First-principles data

At the HSE06 level, K₂CaPbI₆ (Fm3̄m) (on the lattice of K2CaPbBr6) shows a computed E_g^dir of 3.820 eV, a harmonic mean of the directional hole effective masses of 0.902 mₑ and a median optical excitation energy of 7.018 eV.

According to vdW-DF-cx, CdSiP₂ (I4̄2d) (-2.4% uniaxial strain along [110]) has a computed E_g^dir of 1.393 eV. Experimentally, unstrained CdSiP2 (chalcopyrite, I-42d) has a smallest direct gap of 2.71 eV (90 K, thermoreflectance).